silicon (Si), substitutional strontium (SrSi), defect charge +1, 1 unpaired spin, with off-site relaxation of Sr
functional: DFT (r2SCAN)
remark: rough, as its spin state depends on the k-points; rough, as an atom is too loosely held to be harmonic
spring constant for stretching between strontium and each of the 2 closest silicon atoms adjacent to it or to its initial position: 4.2 eV/Å²
Sr–Si bond-stretching force constant (3rd to 4th closest Si atoms among the neighbours of Sr and of its original site): 2.9 eV/Å²